Computed values

When the band of the O-H stretch of OH bonded to Hf and Si (one mode per cell) at the reacting site after the step O-H* + Hf(NEt2)4 → O-Hf(NEt2)3* + HNEt2 on α-cristobalite SiO2(101) with 4.9 single silanols per nm² (1.6 nm² cell) is calculated with GGA-PBEsol (remark: the product may have lower forms), the mean length of the stretching bonds is 0.979 Å.